Computed values

RPBE ΔSCF on r2SCAN+rVV10 geometries run on clean Mo(110) surface, W atom (bonded to O and 4 Cl, and to 4 Mo of the surface) of intact adsorbed WOCl4, θ = 0.89 nm⁻² (remark: not checked against measurements; partly dissociated, with a bond stretched by over 18%; at best metastable, as a reacted form is lower; less sure for a transition metal in a compound) finished: ΔBE(W 4f7/2) vs. W bonded to O and 4 Cl in WOCl4(g) (adsorbate-free surface work function added) = -6.18 eV